DFT results

When B11 TiAg (T = 600 K) is calculated with r2SCAN (remark: metallic, and in good metals electrons carry most of the heat; by r2SCAN, their part is 71 W/(m K) at 300 K; the lattice part leaves out scattering by electrons, so may be too high), the lattice thermal conductivity is 3.9 W/(m K), the isotopically pure lattice thermal conductivity is 3.9 W/(m K), the lattice thermal conductivity in 100 nm grains is 3.5 W/(m K), the lattice thermal diffusivity is 1.6 mm²/s, the isochoric heat capacity is 2.38 MJ/(m³ K) and the heat capacity weighted anharmonic linewidth percent of frequency is 2.9. When Zr3Zn3N (Fd-3m) (at 600 K) is calculated with r2SCAN (remark: metallic, and in good metals electrons carry most of the heat; by r2SCAN, their part is 5.9 W/(m K) at 300 K; the lattice part leaves out scattering by electrons, so may be too high), the lattice thermal conductivity is 3.1 W/(m K), the isotopically pure lattice thermal conductivity is 3.1 W/(m K), the lattice thermal conductivity in 100 nm grains is 2.5 W/(m K), the lattice thermal diffusivity is 1.2 mm²/s, the isochoric heat capacity is 2.56 MJ/(m³ K) and the heat capacity weighted anharmonic linewidth percent of frequency is 1.2.